Simulation summary

orthorhombic AgCuZn2 [Pmm2] by DFT (PBEsol) -> intrinsic resistivity at 300 K 5.2 μΩ cm
MgHg3SeTe3 [R3m], -0.8% biaxial strain in the (0001) plane by DFT (PBEsol) -> total energy per atom referenced to zero strain 0.969 meV per atom, mean in-plane stress σ∥ (positive = tensile) -0.595 GPa
rhombohedral NiPtF6 [R-3] by AM05 (remark: doubtful: the cell and its end members may not have kept one structure) -> E_mix (ref. PtF3 and NiF3, both R-3c) -142.1 meV per atom
MAX-phase Zr2InN, (11-20) biaxial strain, ε = +1% by r²SCAN+SOC -> near-Fermi-level density of states (DOS, window half-width ≈ 0.2 eV) 0.408 states/eV per atom
rhombohedral La2O3 [R-3] by PET-MAD-S 1.6 (machine-learned potential) -> structural energy difference relative to the P-3m1 form 102.4 meV per atom
trigonal Th2NAsO [P3m1], (0001) biaxial strain, ε = +0.5% by SCAN+rVV10 -> calculated energy band gap 1.20 eV
cubic BaSrCdMoO6 [F-43m] by DFT (PBEsol) (remark: doubtful) -> reciprocal of the direction-averaged inverse hole effective mass 0.641 m₀
Pb2CdSTe2 [P-3m1] by PET-OMat-S (machine-learned potential) -> polycrystalline shear modulus in the Voigt-Reuss-Hill approximation 14.69 GPa, aggregate Young's modulus Y (VRH) 39.61 GPa, elastic stiffness coefficient c11 63.12 GPa, elastic stiffness coefficient c12 35.91 GPa, elastic stiffness coefficient c13 33.33 GPa, elastic stiffness coefficient c33 60.67 GPa
monoclinic LaBiInS4Cl [Cm] by DFT (r2SCAN) -> reciprocal of the direction-averaged inverse hole effective mass 1.207 m₀, maximum zone-centre vibrational frequency of the computational cell 308.7 1/cm, E_mix (ref. Bi2InS4Cl and La2InS4Cl, both C2/m) -15.35 meV per atom
monoclinic Rb2InScS4 [P2/m] by SevenNet-l3i5 (machine-learned potential) -> volume per atom 25.2 A^3/atom
cubic CoRh3Si8 [Pm-3m] by MS-B86bl (remark: doubtful) -> E_mix (ref. CoSi2 and RhSi2, both Fm-3m) -2.557 meV per atom
tetragonal NiCu4 [I4/m], under biaxial strain of +2.4% in the (001) plane, other dimensions fixed by EAM (force field) -> minimum optical phonon frequency ω_min at the Γ point (imaginary modes negative) 142.1 1/cm
BiSb3O8 [C2] by DFT (r2SCAN) -> volume per atom 13.0 A^3/atom
tetragonal PdAuZn [I4mm], (001) biaxial strain, ε = +0.75% by MS-PBEl -> near-Fermi-level density of states (DOS, window half-width ≈ 0.2 eV) 0.286 states/eV per atom, mean Fermi velocity ⟨vF⟩ 9.096 10⁵ m/s, total energy per atom referenced to zero strain 0.624 meV per atom, mean in-plane stress σ∥ (positive = tensile) 0.982 GPa
monoclinic CsKAs2O4 [C2] by DFT (r2SCAN) (remark: doubtful) -> conduction-band effective mass 0.96 m₀
orthorhombic Pb3S2Se [Immm] by rSCAN -> E_f -0.68 eV per atom